We ran r²SCAN on Ba4Al6O13 (I-43m, cubic) and found that its density is 3.77 g/cm^3, its energy above the lowest-energy combination of other phases is 27 meV atom⁻¹ and its cohesive energy (E_coh) is 6.16 eV/atom. We ran r²SCAN on Pt3Sn2S2 (R-3m, rhombohedral) and found that its density is 10.30 g/cm^3, its cohesive energy (E_coh) is 4.59 eV/atom and its DOS(E_F) is 0.191 per eV per atom. When TiNiZn2 (F-43m, cubic) is calculated with r²SCAN, the density is 7.51 g/cm^3, the energy above the lowest-energy combination of other phases is 22 meV atom⁻¹, the cohesive energy (E_coh) is 3.38 eV/atom and the DOS(E_F) is 0.42 per eV per atom. When wolframite-type GaTaO4 is calculated with r²SCAN, the density is 8.22 g/cm^3, the energy above the lowest-energy combination of other phases is -15 meV atom⁻¹ and the cohesive energy (E_coh) is 6.38 eV/atom.